{"formula": "P21/c Hf0.5Zr0.5O2 co-doped with 6.25% Al and 6.25% Ga on the cation sublattice, charge-compensated by vacancies on 3.12% of O sites", "case": "fully relaxed, single Hf14Zr14Al2Ga2O62 SQS", "xc": "r²SCAN+rVV10", "effective CN of Al": 5.1, "average bond length of Al [angstrom]": 1.906, "effective CN of Hf": 6.6, "average bond length of Hf [angstrom]": 2.118, "effective CN of Zr": 6.4, "average bond length of Zr [angstrom]": 2.123}
{"formula": "CH3CH(CH3)NH2/CoSi2(111) (Si-terminated)", "xc": "r²SCAN+rVV10//rev-vdW-DF2", "remark": "the same calculation in rev-vdW-DF2 missed its lab check", "energy of adsorption (negative = exothermic) [eV]": -1.47, "reaction energy to form it from the gases CH4, NH3 and H2 [eV]": 0.87}